First-principles data

2H-CuGaO2, (10-10) face, thickness t = 10.5 Å by HSE06+D3(BJ) → ionization potential (IP) 5.85 eV
Ga2AlAs3 (space group Imm2), (010) surface, 6.0 Å film by GGA-PBE → ionization potential (IP) 5.19 eV